DFT results

crystal & system & theory & remark & entropy of sublimation at 298 K and 1 bar [J/(mol K)] \\
\hline
SbCl₅(cr) & molecular crystal, space group C2221 & rev-vdW-DF2 & this method missed its lab check on differences between like compounds; probably too high, as the crystal has no thermal expansion or disorder & 147 \\
the sublimation 1/2 W2Cl10(s) → WCl5(g) & molecular crystal, space group P-1, 1 formula unit per primitive cell, hypothetical packing copied from the Mo analogue & rev-vdW-DF2 & this method missed its lab check on differences between like compounds; probably too high, as the crystal has no thermal expansion or disorder; the crystal's vibrations may need more k-points; the crystal's electronic state is unsure & 199 \\
sublimation 1/2 Zn2(C5Me5)2(s) → ZnC10H15(g) & molecular solid crystallizing in P1̄, primitive cell containing 2 formula units & rev-vdW-DF2 & this method missed its lab check on differences between like compounds; probably too high, as the crystal has no thermal expansion or disorder; a very soft mode may overstate the entropy and pressure & 229 \\
sublimation of 1/2 mol of solid Nb₂Cl₁₀ to give 1 mol of gaseous NbCl₅ & molecular solid crystallizing in C2/m, primitive cell containing 3 formula units & rev-vdW-DF2 & this method missed its lab check on differences between like compounds; probably too high, as the crystal has no thermal expansion or disorder & 189 \\
solid Sn(C7H15N2O)2 (C7H15N2O has SMILES CN(C)C([O-])=NC(C)(C)C) & molecular crystal, space group P-1, 2 formula units per primitive cell & rev-vdW-DF2 & this method missed its lab check on differences between like compounds; probably too high, as the crystal has no thermal expansion or disorder & 246 \\
solid Cu(S2CNMe2)2 & molecular solid crystallizing in C2/c, primitive cell containing 4 formula units & rev-vdW-DF2 & this method missed its lab check on differences between like compounds; probably too high, as the crystal has no thermal expansion or disorder; a very soft mode may overstate the entropy and pressure & 249 \\
sublimation of 1/2 mol of solid W₂Br₈S₂ to give 1 mol of gaseous WBr₄S & molecular solid crystallizing in P21/c, primitive cell containing 2 formula units & rev-vdW-DF2 & this method missed its lab check on differences between like compounds; probably too high, as the crystal has no thermal expansion or disorder; the crystal's vibrations may need more k-points & 191 \\
solid Zr(C7H7)(C5H5) (C7H7 has SMILES C1=CC=C[CH-]C=C1) & molecular crystal, space group Pnma, Z = 4 & rev-vdW-DF2 & this method missed its lab check on differences between like compounds; probably too high, as the crystal has no thermal expansion or disorder; a very soft mode may overstate the entropy and pressure & 194 \\
sublimation Ga2(C2H7N2)2H4(s) → Ga2(C2H7N2)2H4(g) (C2H7N2 has SMILES CN(C)[NH-]) & molecular crystal, space group Cc, 2 formula units per primitive cell & rev-vdW-DF2 & this method missed its lab check on differences between like compounds; probably too high, as the crystal has no thermal expansion or disorder & 210 \\
Co(acac)3(s) & molecular solid crystallizing in P21/c, primitive cell containing 4 formula units & rev-vdW-DF2 & this method missed its lab check on differences between like compounds; probably too high, as the crystal has no thermal expansion or disorder & 274 \\
reaction Ta₄F₂₀(cr) = Ta₄F₂₀(g) & C2/m molecular crystal with 1 formula unit in the primitive unit cell & rev-vdW-DF2 & this method missed its lab check on differences between like compounds; probably too high, as the crystal has no thermal expansion or disorder; a very soft mode may overstate the entropy and pressure & 302 \\
solid C2H8Br2Si2 (SMILES Br[SiH2]CC[SiH2]Br) & molecular crystal of Pbca symmetry, primitive cell containing 4 formula units & rev-vdW-DF2 & this method missed its lab check on differences between like compounds; probably too high, as the crystal has no thermal expansion or disorder & 207 \\
sublimation Hf2(C6H18N4Si)2(NMe2)4(s) → Hf2(C6H18N4Si)2(NMe2)4(g) (C6H18N4Si has SMILES CN(C)[Si]([N-2])(N(C)C)N(C)C) & molecular solid crystallizing in P21/c, primitive cell containing 2 formula units & rev-vdW-DF2 & this method missed its lab check on differences between like compounds; probably too high, as the crystal has no thermal expansion or disorder & 307 \\
sublimation Zn2(S2CNEt2)4(s) → Zn2(S2CNEt2)4(g) & molecular solid crystallizing in P21/c, primitive cell containing 2 formula units & rev-vdW-DF2 & this method missed its lab check on differences between like compounds; probably too high, as the crystal has no thermal expansion or disorder & 340 \\
solid W(C4H6)(CO)4 (C4H6 has SMILES C=CC=C) & molecular solid, P1̄, 2 f.u. per primitive cell, assumed isostructural with the chromium analogue & rev-vdW-DF2 & this method missed its lab check on differences between like compounds; probably too high, as the crystal has no thermal expansion or disorder & 205 \\
sublimation Cu2(C10H21N2)2(s) → Cu2(C10H21N2)2(g) (C10H21N2 has SMILES CCC(C)N=C(C)[N-]C(C)CC) & molecular crystal, sp. gr. C2/c, Z_prim = 2, one ordered configuration of the disordered crystal & rev-vdW-DF2 & this method missed its lab check on differences between like compounds; probably too high, as the crystal has no thermal expansion or disorder; the crystal's structure is less sure, from a coarse mesh; a very soft mode may overstate the entropy and pressure & 252 \\
solid Cu(C11H19O2)(C8H18Si2) (C11H19O2 has SMILES CC(C)CC(=O)C=C([O-])C(C)(C)C, C8H18Si2 has SMILES C[Si](C)(C)C#C[Si](C)(C)C) & molecular crystal, space group P21/c, 4 formula units per primitive cell & rev-vdW-DF2 & this method missed its lab check on differences between like compounds; probably too high, as the crystal has no thermal expansion or disorder; a very soft mode may overstate the entropy and pressure & 301 \\
sublimation of 1/4 mol of solid Rh₄F₂₀ to give 1 mol of gaseous RhF₅ & molecular solid crystallizing in P21/c, primitive cell containing 2 formula units & rev-vdW-DF2 & this method missed its lab check on differences between like compounds; probably too high, as the crystal has no thermal expansion or disorder; the crystal's vibrations may need more k-points; a free molecule has an imaginary mode; a free molecule's electronic state is unsure & 212 \\
solid Cr(C6H6)(CO)3 & molecular crystal, space group P21/m, 2 formula units per primitive cell & rev-vdW-DF2 & this method missed its lab check on differences between like compounds; probably too high, as the crystal has no thermal expansion or disorder & 194 \\
sublimation of 1/2 mol of solid Mo₂(O₂CCF₃)₄ to give 1 mol of gaseous MoC₄F₆O₄ & P1̄ molecular crystal with 1 formula unit in the primitive unit cell & rev-vdW-DF2 & this method missed its lab check on differences between like compounds; probably too high, as the crystal has no thermal expansion or disorder; a very soft mode may overstate the entropy and pressure & 277 \\